First-principles data

At the PBEsol level, an isolated Co adatom on Ta(110) with 25% Zr in the top layer (remark: the same calculation in r2SCAN+rVV10 missed its lab check on metal adatoms; functionals disagree on its spin; the added element's arrangement is assumed) shows an energy of adsorption from the free atom (negative for stable adsorption) of -5.712 eV.